DFT results

DFT (PBEsol) gives Na2MgPdH6 (Fm-3m) a net moment of 0.0 μB/atom.

DFT (r2SCAN) gives BaTaNbO₆ (#2) a net moment of 0.0 μB/atom.

DFT (r2SCAN) predicts that RbVB₂O₆ (#33) has a net moment of 0.0 μB/atom.

r²SCAN+rVV10 predicts that Hg₂As₃Br (#15) has a net moment of 0.0 μB/atom.

r²SCAN+rVV10 predicts that BaBi (#221) has a net moment of 0.0 μB/atom.

DFT (r2SCAN) gives Tl2YSbS4 (R-3m) a net moment of 0.0 μB/atom.

DFT (r2SCAN) predicts that CaAlCH (#166) has a net moment of 0.0 μB/atom.

DFT (PBEsol) gives PrPt4B (P6/mmm) (remark: 4f moments left out) a net moment of 0.0 μB/atom.

hybrid DFT (HSE06) gives xenotime YPO4 (I41/amd) a net moment of 0.0 μB/atom.

DFT (r2SCAN) predicts that SrPd₉Bi₂P₃ (#194) has a net moment of 0.0 μB/atom.

DFT (r2SCAN) predicts that Sr₃Ga₂TiO₈ (#4) has a net moment of 0.0 μB/atom.

DFT (r2SCAN) predicts that Cr₃Mn₂ZnSi₉ (#5) has a net moment of 0.0 μB/atom.

DFT (PBE) predicts that La₂GeI₂ (#164) has a net moment of 0.0 μB/atom.

r²SCAN+rVV10 predicts that CaY2SbPo2 (P-3m1) has a net moment of 0.0 μB/atom.

DFT (PBE) gives CaAcRh₄ (#216) a net moment of 0.0 μB/atom.

hybrid DFT (HSE06) predicts that BaPb₂HfO₆ (#146) has a net moment of 0.0 μB/atom.

hybrid DFT (HSE06) gives NaPbLaSe₃ (#63) a net moment of 0.0 μB/atom.

DFT (PBE) gives Na₄HgTlSb (#160) a net moment of 0.0 μB/atom.

DFT (r2SCAN) predicts that Ta₂Mo (#164) has a net moment of 0.0 μB/atom.

r²SCAN+rVV10 predicts that SbOCl (#15) has a net moment of 0.0 μB/atom.

DFT (r2SCAN) predicts that MgWB₄ (#71) has a net moment of 0.0 μB/atom.

DFT (r2SCAN) gives BaLaOs2N4 (I4/mmm) a net moment of 0.0 μB/atom.

DFT (r2SCAN) gives PbSi2O5 (C2) a net moment of 0.0 μB/atom.

DFT (r2SCAN) predicts that TiNbRu₂ (#123) has a net moment of 0.0 μB/atom.